Calculated properties

monoclinic C8H20Cl4CuN2O4 [P21/c] was studied in r²SCAN+rVV10, where its formation energy equals -0.56 eV/atom.

Within r²SCAN+rVV10, tetragonal Cs2 I5 Pa1 Te1 [I4mm] is found to have a formation energy of -1.39 eV/atom.